Task: estimate the LDA result for lead substituting for bismuth (Pb_Bi) in BiRh2Zr2Sb (space group #160) (substitution level 1/4) (remark: doubtful: it includes the strain energy of another functional's geometry).
Answer: ΔE_sub 0.9 eV